DFT results

Compound  Symmetry  System  Functional  Remark  Result
In2Ga2P3Sb  Cmm2  -  SG4  -  volume per atom 24.5 A^3/atom
orthorhombic SnAl₂Sr₃Ge  Imm2  -  SevenNet-l3i5 (machine-learned potential)  -  isotropic shear modulus μ (Hill approximation) 17.10 GPa; Hill Young's modulus EH 43.86 GPa; ν (Hill average) 0.282; longitudinal acoustic velocity (polycrystalline average) 3.773 km s⁻¹; shear sound speed (polycrystalline) 2.078 km s⁻¹; elastic Debye temperature θD 220.8 K
rhombohedral TaScP₂  R3̄m  -  LAK  -  volume per atom 17.5 A^3/atom
orthorhombic LuAcSe₃  Cmcm  -  r²SCAN  -  formation energy from the elements -2.27 eV atom⁻¹
cubic RhTi₃  Fm3̄m  -  rSCAN  not the ground state  volume per atom 15.7 A^3/atom
hexagonal Hf₂CSi  P6₃/mmc  -  HSE12  without LO-TO splitting  highest phonon wavenumber at q = 0 (without LO–TO splitting) 605 cm-1
trigonal In₂Se  P3̄m1  -  GGA-PBEsol  -  lowest zone-centre optic mode frequency (negative when imaginary) 83.39 cm-1
Mg3HgSe2Te2  R3m  -  PET-OMat-S+D3(BJ) (machine-learned potential)  -  lowest zone-centre optic mode frequency (negative when imaginary) 20.19 cm-1
monoclinic CoAsO₄  C2/m  (100) biaxial strain, ε = -1.2%  rVV10  -  lowest zone-centre optic mode frequency (negative when imaginary) 217.8 cm-1
monoclinic BiPb₂YO₆  C2/m  lattice parameters set to YPb₂SbO₆ values  HSE  -  computed bandgap energy 2.81 eV
orthorhombic CdCu₂GeS₂Se₂  Fmm2  (001) biaxial strain, ε = -1.2%  r²SCAN  without LO-TO splitting  highest phonon wavenumber at q = 0 (without LO–TO splitting) 344 cm-1
rhombohedral NiCoHfSi₃  R3m  (0001) biaxial strain, ε = +0.5%  r²SCAN  without LO-TO splitting  highest phonon wavenumber at q = 0 (without LO–TO splitting) 343 cm-1
ZnMnO3  R-3  -  r²SCAN  -  largest atomic spin magnetic moment 2.654 μB
hexagonal TiS  P6̄m2  +2.25% [11̄00]/[0001] shear strain  GFN1-xTB (tight binding)  without LO-TO splitting  highest phonon wavenumber at q = 0 (without LO–TO splitting) 292 cm-1
monoclinic CaSrBa₂S₄  P2/m  -  GW (G0W0 from r2SCAN)  -  computed bandgap energy 3.78 eV
tetragonal ordered Ta₀.₅Nb₂.₅Fe  I4/mmm  -  r²SCAN  -  volume per atom 16.4 A^3/atom
1T-CrTe₂  -  -  rVV10  without LO-TO splitting  highest phonon wavenumber at q = 0 (without LO–TO splitting) 218 cm-1
tetragonal HgCu₂O₄  I4₁/amd  -  PET-OMat-S (machine-learned potential)  -  mean phonon thermal conductivity κph at a temperature of 300 K 4.649 W/m-K; lattice thermal conductivity κ⊥ (normal to c) at 300 K 6.842 W/m-K; lattice thermal conductivity parallel to c (300 K) 0.263 W/m-K; orientation-averaged phonon thermal conductivity at 300 K for isotopically pure material 4.778 W/m-K
orthorhombic Cu₂GeS₂Se  Imm2  (001) biaxial strain, ε = -0.5%  GGA-PBEsol  -  volume per atom 18.9 A^3/atom
cubic GaGd₃O  Pm3̄m  -  HSE  not the ground state  N(E) within ~0.4 eV of EF 0.481 states/eV per atom; degree of spin polarisation around EF 43.10 %; largest atomic spin magnetic moment 7.161 μB
monoclinic BiLaRb₂TeS₃  Pm  -  r²SCAN  -  average high-frequency dielectric constant 5.832; long-wavelength refractive index n∞ averaged over polarisation directions 2.415
monoclinic Zn₄SeS₂Te  Cm  +3.6% uniaxial strain parallel to [100]  r2SCAN+D4  -  ΔE vs. the undeformed cell 7.276 meV/atom; uniaxial stress (+ tensile, − compressive) 2.938 GPa
orthorhombic Rb₂K₂Cs₄Se₃S  Fmm2  -  HSE  -  computed bandgap energy 2.63 eV
WPtRu  P4/nmm  -  SCAN+rVV10  doubtful: it includes the strain energy of another functional's geometry  formation energy from the elements -0.12 eV atom⁻¹